compound  system  method  remark  result
TiN(111) with a complete O monolayer at the would-be N positions and 1/3 ML of H bound to O  surface O atom (bonded to 2 H; accepting an H bond from O, donating 2 H bonds to O; 2.1 Å above the adsorbate-free surface's top heavy atom) beside reacted OH (split into O (on Ti) and H2O (with OH from the slab, with no bond to the surface)), at a coverage of 1.08/nm²  r2SCAN on r2SCAN+rVV10 geometries  an idealized termination; other products may be lower  ground-state Bader charge of O -1.27 e; Q_Bader of O (final state, incl. core-hole charge) -1.09 e
low-density a-InGaZnO4 (4.75 g/cm³) with interstitial H  E_F = E_C, 32 sampled sites capable of trapping electrons  DD-PBE0  a learned potential made the glass  site fraction with stable q = -1 94 %; site fraction with stable q = +1 6 %
AlN (wurtzite, V_Al + O_N pair at the 180° DW, wall plane (11-20))  armchair inversion DW, two-site defect carrying charge -2 at (0.333, 0.667, 0) and (0.333, 0.667, -0.5) in the high-symmetry nonpolar cell, 1 per 107 Å² of DW, motion in the flat-wall approximation  r2SCAN+rVV10  not checked against measurements  ΔE‡ for motion of the undefected domain wall, same area of wall 2.042 eV
bare monoclinic HfO2(-111)  surface O atom (bonded to 2 Hf, and to C of the adsorbate; level with the adsorbate-free surface's top heavy atom) beside intact adsorbed CO2, coverage 0.76 per nm²  HSE06 ΔSCF on r2SCAN+rVV10 geometries  its lab check passed, but had no case like this  O 1s core-level binding energy (CLBE, from the surface's pre-adsorption vacuum level, aligned to one measured peak) 537.16 eV; ΔBE(O 1s) vs. the substrate peak 1.67 eV
cubic Y2O3  vacancy-assisted diffusion of substitutional N on O sites, path: the lowest for long-range travel, charge +1  r2SCAN  a rival form or path lies close; not checked against measurements  ΔP_min, lowest principal value of the transition-state elastic dipole tensor less the orientational average of the ground-state one (P > 0 for expansion) -0.6 eV; ΔP_2 (ΔP_1 ≤ ΔP_2 ≤ ΔP_3), principal values of the saddle-point elastic dipole minus the orientation-averaged ground-state dipole, positive = expansive 4.3 eV; maximum eigenvalue of the elastic dipole difference P_saddle − ⟨P_gs⟩, with ⟨ ⟩ the average over orientations (positive = expansive) 9.2 eV
neutral He atom interacting with a neutral La atom in vacuum  most stable electronic state found  scalar-relativistic r2SCAN  -  energy difference ΔE between the second-lowest and lowest electronic configurations found at a separation of 0.9 Å 0.91 eV; energy difference ΔE between the second-lowest and lowest electronic configurations found at a separation of 1 Å 0.84 eV; energy difference ΔE between the second-lowest and lowest electronic configurations found at a separation of 1.1 Å 0.74 eV; energy difference ΔE between the second-lowest and lowest electronic configurations found at a separation of 1.2 Å 0.63 eV; energy difference ΔE between the second-lowest and lowest electronic configurations found at a separation of 1.3 Å 0.52 eV; energy difference ΔE between the second-lowest and lowest electronic configurations found at a separation of 1.4 Å 0.60 eV
hydrogenated amorphous silicon carbide (SiC:H) with 42% H (modelled as Si40C44H60)  reaction Si-H + HCl → Si-Cl + H2 of one molecule with one Si-H bond, at one 1.48 Å bond picked as typical, with the attacked Si bonded to H at 1.48, C at 1.92, C at 1.93 and C at 2.03 Å, and the leaving H to 1 Si  r2SCAN+rVV10  this method missed its lab check on reaction energies; the glass is a bond-switching model  reaction free energy (25 °C, 1 bar of each gas, by-product in the gas phase) -0.10 eV; reaction free energy (400 °C, 1 bar of each gas, by-product in the gas phase) 0.00 eV; reaction free energy (900 °C, 1 bar of each gas, by-product in the gas phase) 0.10 eV
amorphous mixed oxide of indium, gallium and zinc in the atomic proportions 2:2:1  O atom (bonded to 1 In, 2 Ga and 1 Zn at 1.82 to 2.25 Å), quenched structure 7, no defects  r2SCAN with semicore states  such values missed their lab check; a learned potential made the glass  ¹⁷O QCC (C_Q) 3.84 MHz
H atom transfer from adsorbed CHCHCHCHCHCH2CHC to the Al-terminated θ-CuAl2(001) surface, leaving CHCHCHCHCHCHCHC*  -  RPBE//rev-vdW-DF2  not checked against measurements  surface reaction energy ΔE, each adsorbate in its own cell 0.15 eV
gas-phase reaction AsF3 + NH3 → AsF2(NH2) + HF  -  transition-state theory on CCSD(T)//PBE0-D3(BJ)  not checked against measurements; the barrier from the reactants' complex may be much higher  log10 of the rate per molecule in s⁻¹ at a co-reactant partial pressure of 100 Pa and 200 °C -4.1; log10 of the rate per molecule in s⁻¹ at a co-reactant partial pressure of 100 Pa and 300 °C -2.9; log10 of the rate per molecule in s⁻¹ at a co-reactant partial pressure of 100 Pa and 400 °C -2.0
amorphous In-Ga-Zn oxide (In:Ga:Zn = 3:2:1)  In atom (neighbours O at 2.11, 2.15, 2.17, 2.23 and 2.25 Å; H at 1.93 Å; nearest metal In at 3.09 Å; 1.93 Å from the defect) at an O vacancy holding one H (charge +1; as H on metal; the missing O was bonded to 2 In and 2 Ga; nearest metals Ga at 2.1 Å, In at 2.2 Å, In at 2.2 Å, Ga at 2.4 Å and In at 3.5 Å)  HSE06 ΔSCF on r2SCAN geometries  not checked against measurements; a learned potential made the glass; without the cell's charged background, about 0.2 eV higher per unit of positive charge  ΔE_B(In 3d) with respect to the pristine-film In average -0.03 eV
GaAs (F-43m) with Ge on 6.25% of the Ga sites (1.4×10²¹ cm⁻³)  periodic array of neutral dopants, at the undoped r2SCAN lattice, no spin-orbit coupling  HSE06 on r2SCAN geometries  this method missed its lab check  computed change in E_g with doping (host-like valence edge to host-like conduction edge) -0.237 eV
gaseous WO2F⁻  singlet, anion of: fluorodioxotungsten  ωB97X-D3(BJ)  -  ZPE 0.198 eV
process Mo(NH)Br(a) → Mo(HBr)N(a) on a β-Mo2N(001) slab terminated by Mo/N  -  harmonic transition-state theory on RPBE//rev-vdW-DF2  a lower path, on which other bonds change too, may exist; only an estimate, as no saddle converged  log10 k_f(200 °C) in s⁻¹ -10.9; log10 k_f(300 °C) in s⁻¹ -6.6; log10 k_f(400 °C) in s⁻¹ -3.5; base-10 logarithm of the reverse reaction rate constant in s⁻¹ at 300 °C 12.4
amorphous In-Zn oxide (In:Zn = 5:1)  O atom (bonded to 4 In; 3.07 Å from the defect) at interstitial H (charge -1; as H on metal; nearest metals In at 1.9 Å, In at 2.0 Å, In at 2.2 Å, In at 3.2 Å and Zn at 3.3 Å)  r2SCAN  not checked against measurements; a learned potential made the glass; usually not the lowest form at this charge; without the cell's charged background, about 0.2 eV higher per unit of positive charge; with the core hole its sign may differ  initial-state ΔBE(O 1s) vs. the O mean in the defect-free film 0.53 eV; O 1s binding energy shift without final-state effects, relative to the same atom in the absence of the defect 0.11 eV
bare Ru(0001) slab  reaction SiMe2(NMe2)2 → C6H17N2Si* + H* (by C-H scission; SiMe2(NMe2)2 = bis(dimethylamino)dimethylsilane), 1.01 nm² surface unit cell  r2SCAN+rVV10  -  C–H separation at the saddle point for the bond that breaks 1.42 Å; lower bound on ν_imag of the transition state 867 cm-1; ZPE(TS) − ZPE(separated reactants) -0.11 eV